Calculated properties

compound; system; theory; remark; result
bare monoclinic ZrO2(001); ordered monolayer of the carboxylic acid C13H26O2 (R-COOH → RCOO* + H*, R = dodecyl, H* on a surface anion), 3.73 molecules per nm², 1 per cell; optB88-vdW on rev-vdW-DF2 geometries; "not checked against measurements; the surface may rebuild to a lower form; includes a rearrangement of the surface"; average reaction energy per adsorbate (uncoated surface and gas as reference, negative = favourable) -3.67 eV
bare tetragonal SrTiO3(001), TiO2-ended; ordered monolayer of the thiol C18H38S (R-SH → RS* + H*, R = octadecyl, H* on a surface anion), 3.3 molecules per nm², 1 per cell; rev-vdW-DF2; not checked against measurements; "average reaction energy per adsorbate (uncoated surface and gas as reference, negative = favourable) -2.50 eV; area-normalised energy of reaction between the uncoated substrate and the vapour (negative when exothermic) -8.3 eV/nm²"
bare Rh(111); ordered monolayer of the phosphonic acid C4H11O3P (R-PO(OH)2 → RPO3H* + ½ H2, R = butyl), 4.02 molecules per nm², 1 per cell; optB88-vdW on rev-vdW-DF2 geometries; not checked against measurements; average reaction energy per adsorbate (uncoated surface and gas as reference, negative = favourable) -2.00 eV